RPBE gives LaLuO3 (space group P2_1/m) (remark: doubtful) a hole mass (harmonic mean over directions) of 1.401 m_e.
PET-OMAD-S (machine-learned potential) gives C4Ta3V (space group Pmmm) (remark: without LO-TO splitting) a highest zone-center phonon of 739 cm-1.
WC gives MgO2Zn (space group P-4m2) (-0.8% (110) biaxial strain) an electron effective mass of 0.25 m_e.
GFN1-xTB (tight binding) predicts that Ti5Nb2N7 (space group C2/m) (C2/m order with 38% unlike pairs) has an energy relative to the C2/m order with 48% unlike pairs of 4.808 meV/atom.